Calculated properties

compound; symmetry; case; method; remark; result
Al2S2Te; I41md; on the lattice of Ga2S2Te; GGA-PBEsol; -; hole effective mass (harmonic mean over directions) 1.663 m₀
BiSbSeTe₂; -; 2D slab, +4% biaxial strain in its plane; HSE; doubtful; CBM depth below vacuum 4.93 eV